DFT results

1. (111) face of silicon with all top-layer atoms singly terminated by CH3, etch step (*Si)3Si(CH3) + HF(g) → (*Si)3SiF + CH4(g) (HF replacing CH3), 1.15 nm² cell: transition-state theory on rev-vdW-DF2//r²SCAN+rVV10 (remark: r2SCAN+rVV10 missed its lab check on barriers) log base 10 of the number of barrier crossings per second per open site from the gas at 25 °C and 1 Torr -25.3, log base 10 of the number of barrier crossings per second per open site from the gas at 250 °C and 1 Torr -13.1, log base 10 of the number of barrier crossings per second per open site from the gas at 600 °C and 1 Torr -6.6, log10 of the rate constant in s⁻¹ for reaction from the adsorbed state at 25 °C -18.2